First-principles data

CaSn2Se2S (Amm2) by HSE06 -> formation energy per atom -1.0 eV/atom